PBEsol on HSE06 geometries gives a Si dangling bond (backed by two Si and one Ge, a model of the Pb1 centre) (charge 0; spin moment 1 μB; 1.0 Å into the Si0.5Ge0.5 from the interface; nearest its centre are Si at 0.0 Å, Si at 2.3 Å and Si at 2.3 Å) in a stack of SiO₂/Si₀.₅Ge₀.₅(001) strained to Si (remark: atoms' shifts narrowly missed their lab check; one small model of the interface; the alloy is an ordered stand-in) a defect-induced initial-state ΔEB(Si 2p) for one atom at a distance of 0.0 Å from the defect center of 0.18 eV, a defect-induced Si 2p core-level binding energy shift (initial-state approximation, mean of 2 atoms at 2.3 Å from the defect centre) of 0.03 eV, a defect-induced initial-state ΔEB(Ge 2p) for one atom at a distance of 2.4 Å from the defect center of 0.03 eV, a defect-induced O 1s XPS binding energy shift in the initial-state approximation, averaged over the 2 atoms forming the lower-valued of 2 sets located 3.3 Å from the center of the defect of -0.04 eV, a defect-induced chemical shift of the oxygen 1s binding energy (initial state, one atom, higher-valued of 2 environments at 3.3 Å from the defect centre) of 0.04 eV and a defect-induced initial-state ΔEB(O 1s) for one atom at a distance of 3.4 Å from the defect center of -0.01 eV.
PBEsol on HSE06 geometries predicts that interstitial H (charge -1; 2.4 Å into the amorphous SiO2 from the interface; nearest its centre are H at 0.0 Å, Si at 1.4 Å and Si at 2.2 Å) in a stack of SiO₂/4H-SiC(112̄0) system with nitrogen incorporation (remark: atoms' shifts narrowly missed their lab check; one small model of the interface) has a defect-induced initial-state ΔEB(Si 2p) for one atom at a distance of 1.4 Å from the defect center of -0.88 eV, a defect-induced initial-state ΔEB(Si 2p) for one atom at a distance of 2.2 Å from the defect center of -0.16 eV, an initial-state contribution to the defect-induced O 1s binding-energy shift ΔEB of an individual atom 2.3 Å from the defect center (algebraically lower of 2 distinct shifts at that distance) of -0.27 eV, a defect-induced chemical shift of the oxygen 1s binding energy (initial state, one atom, higher-valued of 2 environments at 2.3 Å from the defect centre) of -0.18 eV, a defect-induced O 1s XPS binding energy shift in the initial-state approximation, averaged over the 2 atoms forming the lower-valued of 2 sets located 2.4 Å from the center of the defect of -0.52 eV and a defect-induced chemical shift of the oxygen 1s binding energy (initial state, one atom, higher-valued of 2 environments at 2.4 Å from the defect centre) of -0.21 eV.
PBEsol on HSE06 geometries predicts that a Si vacancy (charge +2; 2.1 Å into the Si from the interface; nearest its centre are Si at 0.8 Å, O at 1.1 Å and O at 2.3 Å) in a stack of SiO₂/Si(001) at 1.5% biaxial tensile strain (remark: atoms' shifts narrowly missed their lab check; one small model of the interface; atoms move off their sites) has an initial-state contribution to the defect-induced Si 2p binding-energy shift ΔEB of an individual atom 3.6 Å from the defect center (algebraically lower of 2 distinct shifts at that distance) of 0.65 eV, a defect-induced chemical shift of the silicon 2p binding energy (initial state, one atom, higher-valued of 2 environments at 3.6 Å from the defect centre) of 0.71 eV, a defect-induced Si 2p core-level binding energy shift (initial-state approximation, mean of 2 atoms at 3.8 Å from the defect centre) of 0.55 eV, an initial-state contribution to the defect-induced Si 2p binding-energy shift ΔEB of an individual atom 3.9 Å from the defect center (algebraically lower of 2 distinct shifts at that distance) of 0.51 eV, a defect-induced chemical shift of the silicon 2p binding energy (initial state, one atom, higher-valued of 2 environments at 3.9 Å from the defect centre) of 0.75 eV and a defect-induced initial-state ΔEB(Si 2p) for one atom at a distance of 4.0 Å from the defect center of 0.61 eV.
PBEsol on HSE06 geometries gives a Si dangling bond (backed by three Si, a centre of the Pb family) with P in place of the Si (charge 0; 0.9 Å into the Si from the interface; nearest its centre are P at 0.0 Å, Si at 2.2 Å and Si at 2.3 Å) in a stack of Si₄O₅N₂ on (001) silicon (remark: atoms' shifts narrowly missed their lab check; one small model of the interface) a defect-induced initial-state ΔEB(Si 2p) for one atom at a distance of 2.2 Å from the defect center of 0.39 eV, an initial-state contribution to the defect-induced Si 2p binding-energy shift ΔEB of an individual atom 2.3 Å from the defect center (algebraically lower of 2 distinct shifts at that distance) of 0.31 eV, a defect-induced chemical shift of the silicon 2p binding energy (initial state, one atom, higher-valued of 2 environments at 2.3 Å from the defect centre) of 0.39 eV, a defect-induced initial-state ΔEB(N 1s) for one atom at a distance of 3.1 Å from the defect center of 0.09 eV, a defect-induced initial-state ΔEB(N 1s) for one atom at a distance of 3.2 Å from the defect center of 0.03 eV and a defect-induced initial-state ΔEB(N 1s) for one atom at a distance of 3.5 Å from the defect center of 0.08 eV.